Sc2AlN3 (C2/m) was studied in LDA (remark: doubtful: it includes the strain energy of another functional's geometry), where its formation energy equals -2.0 eV/atom.